Simulation summary

* MgZnW2O8 [P2, #3]: DFT-PBE electron effective mass m* 1.67 m_e
* Pb2ZrTiO6 [P4mm, #99]: DFT-PBEsol (remark: doubtful) electron effective mass m* 0.91 m_e